Crystal & Symmetry & Case & Method & Remark & Result \\
\hline
BaAl2C2 & P-3m1 & on the lattice of SrAl2C2 & r²SCAN & - & electronic density of states near the Fermi level (within about 0.2 eV) 0.121 states/eV per atom \\
orthorhombic hafnium monosilicide & Cmcm & - & r²SCAN & - & electronic density of states near the Fermi level (within about 0.2 eV) 0.243 states/eV per atom; mean Fermi velocity ⟨vF⟩ 5.563 10⁵ m/s; ħω_p (directional average) 3.870 eV; product of resistivity and electron mean free path, averaged over directions 23.03 10⁻¹⁶ Ω m² \\
trigonal AgHg2Cu3 & P-3m1 & - & PBEsol & - & electronic density of states near the Fermi level (within about 0.2 eV) 0.286 states/eV per atom; Voigt–Reuss–Hill shear modulus 26.95 GPa; VRH Young's modulus 75.51 GPa; elastic tensor component C11 189.8 GPa; elastic tensor component C12 96.91 GPa; elastic tensor component C13 90.12 GPa \\
orthorhombic SrPtNi & Imma & - & PBEsol & - & electronic density of states near the Fermi level (within about 0.2 eV) 0.812 states/eV per atom; Voigt–Reuss–Hill shear modulus 47.78 GPa; VRH Young's modulus 125.6 GPa; Poisson's ratio (Hill) 0.315; longitudinal wave velocity of the polycrystalline aggregate 4.075 km/s; S-wave velocity of the polycrystalline material 2.120 km/s \\
tetragonal Ti4FeNi & P4/mmm & - & r²SCAN+SOC & - & electronic density of states near the Fermi level (within about 0.2 eV) 0.833 states/eV per atom \\
A15 Ta3Au & - & - & LDA & - & electronic density of states near the Fermi level (within about 0.2 eV) 1.444 states/eV per atom \\
hexagonal RuSn & P63/mmc & - & optB88-vdW & - & electronic density of states near the Fermi level (within about 0.2 eV) 0.804 states/eV per atom; mean Fermi velocity ⟨vF⟩ 4.685 10⁵ m/s \\
tetragonal MoAl4 & I4/m & - & PBEsol & - & electronic density of states near the Fermi level (within about 0.2 eV) 0.519 states/eV per atom; ħω_p (directional average) 2.705 eV; in-plane Drude plasma frequency 2.756 eV; c-axis unscreened plasma energy 2.598 eV; product of resistivity and electron mean free path, averaged over directions 20.84 10⁻¹⁶ Ω m²; ab-plane ρ × λ 19.74 10⁻¹⁶ Ω m² \\
PdInSn & P42/mmc & - & r²SCAN+D3(BJ)+SOC & - & electronic density of states near the Fermi level (within about 0.2 eV) 0.323 states/eV per atom \\
HfTi3CN3 & Pm-3m & on the lattice of HfZr3CN3 & r²SCAN & - & electronic density of states near the Fermi level (within about 0.2 eV) 0.452 states/eV per atom \\
cubic W3Ti & Fm-3m & - & PBEsol & doubtful & electronic density of states near the Fermi level (within about 0.2 eV) 0.773 states/eV per atom \\
NbVW2 & Cmmm & - & HSE06 & - & electronic density of states near the Fermi level (within about 0.2 eV) 0.585 states/eV per atom; mean Fermi velocity ⟨vF⟩ 6.142 10⁵ m/s \\
tetragonal Mo2RuNi & P4/mmm & - & r²SCAN & - & electronic density of states near the Fermi level (within about 0.2 eV) 0.587 states/eV per atom; mean Fermi velocity ⟨vF⟩ 5.263 10⁵ m/s; ħω_p (directional average) 6.463 eV; in-plane Drude plasma frequency 6.435 eV; c-axis unscreened plasma energy 6.518 eV; product of resistivity and electron mean free path, averaged over directions 7.457 10⁻¹⁶ Ω m² \\
MgHg2O3 & P-3m1 & on the lattice of MgCd2O3 & r²SCAN & - & electronic density of states near the Fermi level (within about 0.2 eV) 0.175 states/eV per atom \\
tetragonal La2C & P4/mmm & - & HSE06 & - & electronic density of states near the Fermi level (within about 0.2 eV) 0.587 states/eV per atom; mean Fermi velocity ⟨vF⟩ 3.968 10⁵ m/s \\
cubic IrPtGe & F-43m & - & LDA & - & electronic density of states near the Fermi level (within about 0.2 eV) 0.305 states/eV per atom; mean Fermi velocity ⟨vF⟩ 10.03 10⁵ m/s \\
tetragonal CaInN & P4/nmm & - & r²SCAN & - & electronic density of states near the Fermi level (within about 0.2 eV) 0.116 states/eV per atom \\
tetragonal La2MgZnN & P4/mmm & - & AM05 & - & electronic density of states near the Fermi level (within about 0.2 eV) 0.710 states/eV per atom \\
tetragonal YAg2Zn2 & I4/mmm & (110) in-plane biaxial strain of +1.2% & r²SCAN-L & - & electronic density of states near the Fermi level (within about 0.2 eV) 0.533 states/eV per atom \\
tetragonal TiSn2 & I4/mcm & - & r²SCAN & - & electronic density of states near the Fermi level (within about 0.2 eV) 0.489 states/eV per atom \\
tetragonal LiCu2BiS4 & I-42m & - & r²SCAN-L & - & electronic density of states near the Fermi level (within about 0.2 eV) 0.491 states/eV per atom \\
orthorhombic VNbSiGe & Pmm2 & - & r²SCAN-L & - & electronic density of states near the Fermi level (within about 0.2 eV) 0.543 states/eV per atom; mean Fermi velocity ⟨vF⟩ 4.221 10⁵ m/s \\
W3Ag & Pm-3m & - & AM05 & - & electronic density of states near the Fermi level (within about 0.2 eV) 0.545 states/eV per atom; mean Fermi velocity ⟨vF⟩ 6.424 10⁵ m/s \\
tetragonal Mg2CuSi2 & P4/mbm & - & HSE06 & - & electronic density of states near the Fermi level (within about 0.2 eV) 0.342 states/eV per atom \\
orthorhombic ScV2N3 & Immm & lattice fixed to that of ScTi2N3 & PBEsol & - & electronic density of states near the Fermi level (within about 0.2 eV) 0.681 states/eV per atom; ħω_p (directional average) 4.574 eV; product of resistivity and electron mean free path, averaged over directions 8.428 10⁻¹⁶ Ω m² \\
tetragonal Ti2ZrNi & P4/mmm & - & r²SCAN & - & electronic density of states near the Fermi level (within about 0.2 eV) 0.925 states/eV per atom; mean Fermi velocity ⟨vF⟩ 2.775 10⁵ m/s \\
Sc2TiZn6 & P6/mmm & - & WC & - & electronic density of states near the Fermi level (within about 0.2 eV) 0.726 states/eV per atom; spin polarization near the Fermi level -12.09 %; maximum atom-resolved spin moment 0.453 μ_B \\
trigonal Y2Pt3AuAl2 & P3m1 & lattice fixed to that of Y2Pt3NiAl2 & r²SCAN+rVV10 & - & electronic density of states near the Fermi level (within about 0.2 eV) 0.487 states/eV per atom \\
PdNiGe & P4/nmm & - & r²SCAN+rVV10 & - & electronic density of states near the Fermi level (within about 0.2 eV) 0.160 states/eV per atom \\
NbAu3 & P4/mmm & - & HISS & - & electronic density of states near the Fermi level (within about 0.2 eV) 0.436 states/eV per atom; mean Fermi velocity ⟨vF⟩ 7.804 10⁵ m/s; Voigt–Reuss–Hill shear modulus 48.72 GPa; VRH Young's modulus 133.4 GPa; elastic tensor component C11 235.3 GPa; elastic tensor component C12 123.5 GPa \\
orthorhombic TiAg & Pmma & (010) in-plane biaxial strain of -1.2% & PBEsol & - & electronic density of states near the Fermi level (within about 0.2 eV) 1.098 states/eV per atom; mean Fermi velocity ⟨vF⟩ 3.008 10⁵ m/s; spin polarization near the Fermi level -3.54 %; maximum atom-resolved spin moment 0.479 μ_B; total energy per atom referenced to zero strain 2.015 meV per atom; mean in-plane normal stress in the tension-positive convention -1.666 GPa \\
tetragonal VRh2Pd & P4/mmm & - & HSEsol & doubtful: the average over energy may be far from the value at the Fermi level itself, and can even change the other way & electronic density of states near the Fermi level (within about 0.2 eV) 0.678 states/eV per atom \\